Computed values

CuBiO2 [C2/m], (010) surface, 9.0 Å film; HSE06; valence band maximum below the vacuum level: 4.9 eV
SrAu2SnS4 [I222], (010) surface, 19.0 Å film; PBEsol+D3; valence band maximum below the vacuum level: 5.3 eV